Calculated properties

crystal & system & functional & remark & segregation energy from a substitutional site in bulk WSi2 (negative if bound) [eV] \\
\hline
Ni on the W site at the (114)[1-10] symmetric tilt grain boundary in C11b WSi2 & replacing the least crowded tungsten atom, one solute atom for every 0.82 nm² & DFT (r2SCAN) & not checked against measurements & -1.43 \\